Calculated properties

Au₅Sb₂ (space group No. 166) / r2SCAN, from the Fermi surface / mean plasma energy ħω_p from r²SCAN: 6.93 eV